RPBE gives Pd–Al vacancy pair in cubic PdAl (P213, no. 198) (remark: the same calculation in r2SCAN missed its lab check on diffusion in compounds) a migration barrier of 0.72 eV and an activation energy of diffusion, formation plus migration (stoichiometric crystal at 300 °C) of 3.58 eV.
HSE06 on r2SCAN geometries predicts that Si migration by the interstitial mechanism in TiB2 (P6/mmm) (remark: not checked against measurements; a hybrid on so coarse a k-mesh is unreliable in a metal) has a migration barrier (within the (001) plane) of 3.21 eV.
RPBE on r2SCAN geometries predicts that Au_i migration in hexagonal TaSi2 (P6222, no. 180) (remark: not checked against measurements) has a migration barrier (along [100]) of 1.06 eV, a migration barrier (in all three dimensions) of 1.07 eV and a solution energy at the highest saddle (against bulk Au) of 5.61 eV.
r2SCAN meta-GGA gives N migration by the vacancy mechanism in diamond cubic Si (Fd-3m) (path: the lowest for long-range travel, on Si's site, paired with a vacancy of Si, charge 0) a migration barrier of 3.06 eV.
optB86b-vdW on r2SCAN geometries predicts that vacancy-mediated silicon diffusion in cubic HfN (Fm-3m, no. 225) (on the Hf sublattice, in a pair with one Hf vacancy) (remark: not checked against measurements; activation energies built on it missed their lab check) has a migration barrier (in all three dimensions) of 4.16 eV and a top of the highest hop in which the guest moves (above the lowest guest-vacancy pair) of 0.58 eV.
GGA-PBEsol predicts that diffusion of the interstitial H along the coincidence interface of Al3Sc(111) with Ti-terminated TiN(111) (1:4 supercell match, relative rotation 0°, with the strain (-3.4% and -3.4%) applied to TiN) (remark: the same calculation in r2SCAN missed its lab check; an idealized interface) has a migration barrier (along [10-1]) of 1.14 eV, a migration barrier (along [-12-1]) of 1.14 eV, a migration barrier in the easiest direction minus the bulk's of 0.94 eV and a migration barrier in the easiest direction minus the bulk's, plus the segregation energy of -0.37 eV.
RPBE on r2SCAN geometries gives Ag migration by the vacancy mechanism in Ti2N (P42/mnm) (on Ti's site, paired with a vacancy of Ti) (remark: not checked against measurements; activation energies built on it missed their lab check) a migration barrier (along [001]) of 2.38 eV, a upper bound on the migration barrier (in all three dimensions) of 2.57 eV and a top of the highest hop in which the guest moves (above the lowest guest-vacancy pair) of 0.64 eV.
HSE06 on r2SCAN geometries gives Co_i migration in hexagonal Ti3SiC2 (P63/mmc, no. 194) (remark: not checked against measurements; a hybrid on so coarse a k-mesh is unreliable in a metal) a migration barrier (within the (001) plane) of 0.67 eV.
GGA-PBEsol predicts that a single Si vacancy at the Si-terminated (010) surface of C49 TiSi2 (bulk-terminated, minimum-surface-energy termination) (remark: the same calculation in r2SCAN missed its lab check on pure metals' adatoms; this ideal face wouldn't be stable in equilibrium) has a migration barrier (along [100]) of 0.48 eV, an activation energy of diffusion, formation plus migration (along [100], stoichiometric crystal at 300 °C) of 1.11 eV, a migration barrier (across [100]) of 0.60 eV, an activation energy of diffusion, formation plus migration (across [100], stoichiometric crystal at 300 °C) of 1.23 eV and a migration barrier counted from the lowest metastable state on its path (across [100]) of 0.60 eV.
r2SCAN meta-GGA gives diffusion of the Mo self-interstitial in bulk tetragonal MoSi2 (remark: this method missed its lab check) a migration barrier of 1.39 eV.
HSE06 hybrid DFT predicts that Sn_i migration in ZB InP (path: the lowest for long-range travel, charge +2) has a migration barrier of 0.96 eV.
PBEsol on r2SCAN geometries gives vacancy-mediated copper diffusion in tetragonal Ti2CN (I41/amd, no. 141) (ordered compound, not a random alloy, X_Ti–V_Ti pair (X = migrating atom)) (remark: not checked against measurements; activation energies built on it missed their lab check) a migration barrier (in all three dimensions) of 3.50 eV and a top of the highest hop in which the guest moves (above the lowest guest-vacancy pair) of 0.79 eV.